First-principles data

Within r²SCAN+rVV10, trigonal Sc6Ca2SrO12 [P-3] is found to have a splitting between the lowest and next conduction bands at the conduction band minimum of 0.89 eV, a minimum splitting between the top two valence bands near the VBM of 0.00 eV, a lowest hole effective mass in any crystal direction of 2.66 m_e, a largest principal effective mass of holes of 4.64 m_e, an energy separation between the VBM and the opposite-spin valence band edge of 0.00 eV and a splitting between the top two valence bands at the VBM of 0.00 eV.
Ba2DySbO6 [Fm-3m] was studied in r2SCAN, where its splitting between the lowest and next conduction bands at the conduction band minimum equals 0.59 eV, its minimum splitting between the top two valence bands near the VBM equals 0.00 eV, its lowest hole effective mass in any crystal direction equals 2.23 m_e, its largest principal effective mass of holes equals 2.23 m_e, its energy separation between the VBM and the opposite-spin valence band edge equals 0.00 eV and its splitting between the top two valence bands at the VBM equals 0.00 eV.
Within r2SCAN, CuAuGa2O4 [P-6m2] is found to have a splitting between the lowest and next conduction bands at the conduction band minimum of 1.70 eV, a minimum splitting between the top two valence bands near the VBM of 0.20 eV, a lowest hole effective mass in any crystal direction of 0.49 m_e, a largest principal effective mass of holes of 29.05 m_e, an energy separation between the VBM and the opposite-spin valence band edge of 0.00 eV and a splitting between the top two valence bands at the VBM of 0.30 eV.
tetragonal BeCdO2 [I-42d] was studied in r²SCAN+rVV10, where its splitting between the lowest and next conduction bands at the conduction band minimum equals 4.26 eV, its minimum splitting between the top two valence bands near the VBM equals 0.01 eV, its lowest hole effective mass in any crystal direction equals 2.16 m_e, its largest principal effective mass of holes equals 5.92 m_e, its energy separation between the VBM and the opposite-spin valence band edge equals 0.00 eV and its splitting between the top two valence bands at the VBM equals 0.31 eV.
Within r2SCAN, hexagonal TbCsS2 [P63/mmc] is found to have a splitting between the lowest and next conduction bands at the conduction band minimum of 0.58 eV, a minimum splitting between the top two valence bands near the VBM of 0.00 eV, a lowest hole effective mass in any crystal direction of 0.95 m_e, a largest principal effective mass of holes of 6.72 m_e, an energy separation between the VBM and the opposite-spin valence band edge of 0.00 eV and a splitting between the top two valence bands at the VBM of 0.00 eV.
thortveitite-type In2Si2O7 was studied in r²SCAN+rVV10, where its splitting between the lowest and next conduction bands at the conduction band minimum equals 3.61 eV, its minimum splitting between the top two valence bands near the VBM equals 0.00 eV, its lowest hole effective mass in any crystal direction equals 2.49 m_e, its largest principal effective mass of holes equals 16.04 m_e, its energy separation between the VBM and the opposite-spin valence band edge equals 0.00 eV and its splitting between the top two valence bands at the VBM equals 0.41 eV.
Within r²SCAN+rVV10, rhombohedral BiGeTe3 [R-3] is found to have a splitting between the lowest and next conduction bands at the conduction band minimum of 0.96 eV, a minimum splitting between the top two valence bands near the VBM of 0.72 eV, a lowest hole effective mass in any crystal direction of 0.37 m_e, a largest principal effective mass of holes of 0.72 m_e, an energy separation between the VBM and the opposite-spin valence band edge of 0.00 eV and a splitting between the top two valence bands at the VBM of 0.83 eV.
Ca2MgSi2O7 [P-421m] was studied in r²SCAN+rVV10, where its splitting between the lowest and next conduction bands at the conduction band minimum equals 1.56 eV, its minimum splitting between the top two valence bands near the VBM equals 0.00 eV, its lowest hole effective mass in any crystal direction equals 1.61 m_e, its largest principal effective mass of holes equals 22.03 m_e, its energy separation between the VBM and the opposite-spin valence band edge equals 0.00 eV and its splitting between the top two valence bands at the VBM equals 0.05 eV.